Calculated properties

α-AlF3(01-12) plus one AlF3 unit, reaction Al(CF3COO)3* → Al(CF3COO)3(g) at the added Al atom (originally bonded to 5 F), 1.92 nm² surface cell
functional: rev-vdW-DF2//r2SCAN+rVV10
remark: not checked against measurements; a state may be metastable
desorption energy of the etch product: 3.69 eV